[r2SCAN+rVV10] BPO4 [P42/m]: net moment = 0.00 μB per atom
[DFT-r2SCAN] Sr2CoN2 [I4/mmm, tetragonal]: net moment = 0.00 μB per atom
[DFT-HSE06] Na3Si3N5 [Cm]: net moment = 0.00 μB per atom
[r2SCAN+U+rVV10] MoF4 [R-3]: net moment = 0.00 μB per atom